Simulation summary

Q: What does DFT (r2SCAN) give for PtOS (space group Cmmm) (remark: doubtful: it includes the strain energy of another functional's geometry)?
A: The formation energy is -0.27 eV per atom.

Q: What does AM05 give for tetragonal Sr2AgTlO4 (space group P4/mmm)?
A: The formation energy is -1.44 eV per atom.

Measurements on CoPt (P4/mmm) find a formation enthalpy of -26.8 kJ/mol, or -0.139 eV/atom (ordered).
Q: What does DFT-PBEsol give for Bh CoPt (space group P-6m2)?
A: The formation energy is -0.01 eV per atom.

Q: What does DFT (LDA) give for monoclinic PtIrNi2Si4 (space group Pm) (remark: doubtful: it includes the strain energy of another functional's geometry)?
A: The formation energy is -0.67 eV per atom.

Task: estimate the rev-vdW-DF2 result for trigonal Ge2SbAlSe5 (space group P3m1).
Answer: formation energy -0.40 eV per atom

Task: estimate the DFT-PBEsol result for monoclinic IrPdNi2Si4 (space group Pm).
Answer: formation energy -0.63 eV per atom

Task: estimate the MACE-MPA-0 (machine-learned potential) result for hexagonal Na2BaSnO4 (space group P-6m2).
Answer: formation energy -1.78 eV per atom

Q: What does PET-OMAD-S (machine-learned potential) give for orthorhombic Al3P2N (space group Cmc21)?
A: The formation energy is -0.78 eV per atom.

Task: estimate the DFT-PBE result for rhombohedral CdHfO3 (space group R32).
Answer: formation energy -2.50 eV per atom

Q: What does SevenNet-l3i5 (machine-learned potential) give for rhombohedral In2ScAlO6 (space group R-3)?
A: The formation energy is -2.32 eV per atom.

Q: What does DFT-PBEsol give for monoclinic W2Mo2GeSi7 (space group Pm)?
A: The formation energy is -0.47 eV per atom.

Q: What does PET-OMAD-S (machine-learned potential) give for tetragonal SnPb4Ge5 (space group I-4)?
A: The formation energy is 0.22 eV per atom.

Q: What does SevenNet-l3i5 (machine-learned potential) give for GeSi4C5 (space group R3m)?
A: The formation energy is -0.12 eV per atom.

Task: estimate the DFT-PBEsol result for hexagonal LaIr3Si2 (space group P6/mmm).
Answer: formation energy -0.96 eV per atom

Task: estimate the PBE+D3(BJ) result for trigonal AlBP2 (space group P-3m1).
Answer: formation energy 0.06 eV per atom

Q: What does SevenNet-0+D3(BJ) (machine-learned potential) give for InGaSe2 (space group P-6m2)?
A: The formation energy is -0.52 eV per atom.

Task: estimate the DFT-PBEsol result for Ti2Si (space group Fd-3m).
Answer: formation energy -0.11 eV per atom

Task: estimate the DFT-PBEsol result for rhombohedral Ge3Hf3N8 (space group R-3m).
Answer: formation energy -0.83 eV per atom

Task: estimate the DFT-PBE result for TiVZn6 (space group P4/mmm).
Answer: formation energy -0.12 eV per atom

When MoSi2 (phase not stated) is measured, the formation enthalpy is -31.4 kcal/mol (298 K, listed as formation energy).
Task: estimate the MACE-MPA-0 (machine-learned potential) result for beta-MoSi2 (space group P6222).
Answer: formation energy -0.48 eV per atom

Task: estimate the PW91 result for orthorhombic FeCoPtNi (space group Pmmm).
Answer: formation energy -0.16 eV per atom

Q: What does DFT (r2SCAN) give for Pb2ZrTiO6 (space group R3m) (remark: doubtful: it includes the strain energy of another functional's geometry)?
A: The formation energy is -2.68 eV per atom.

Task: estimate the DFT (r2SCAN) result for cubic Cs2RbAgF6 (space group Fm-3m).
Answer: formation energy -2.30 eV per atom

Q: What does PET-OMat-S (machine-learned potential) give for orthorhombic CdZnSSe (space group Amm2) (remark: doubtful: it includes the strain energy of another functional's geometry)?
A: The formation energy is -0.34 eV per atom.

Task: estimate the MACE-MPA-0 (machine-learned potential) result for In8P3NAs4 (space group R3m).
Answer: formation energy -0.14 eV per atom

Task: estimate the DFT-PBEsol result for Sn2GeS3 (space group P-3m1).
Answer: formation energy -0.38 eV per atom

Q: What does SCAN give for a two-dimensional crystal of TiHfS2Se2 (remark: doubtful: it includes the strain energy of another functional's geometry)?
A: The formation energy is -1.32 eV per atom.

Task: estimate the DFT-PBE result for monoclinic TiHfGe2Si2 (space group C2).
Answer: formation energy -0.44 eV per atom

Q: What does MACE-MPA-0 (machine-learned potential) give for trigonal Hg4S3Se (space group P3m1)?
A: The formation energy is -0.15 eV per atom.

Q: What does DFT (LDA) give for monoclinic HfGeSiS6 (space group P2) (remark: doubtful: it includes the strain energy of another functional's geometry)?
A: The formation energy is -0.54 eV per atom.

Task: estimate the SevenNet-l3i5+D3(BJ) (machine-learned potential) result for orthorhombic Na3TiF8 (space group Cmcm).
Answer: formation energy -2.90 eV per atom

Experimentally, SiC (β, cubic, F-43m) has a formation enthalpy of -65.3 kJ/mol (298 K).
Q: What does DFT-PBE give for rock salt SiC?
A: The formation energy is 0.47 eV per atom.